DFT results

Al₀.₂₅Ga₀.₇₅N capped with Si₃N₄ on its polar surfaces, model's only N atom bonded to four Al in the Al0.25Ga0.75N in a stack
functional: PBEsol on HSE06 geometries
remark: atoms' shifts narrowly missed their lab check; one small model of the interface
initial-state N 1s binding-energy shift (relative to the mean line inside the Al0.25Ga0.75N): -0.62 eV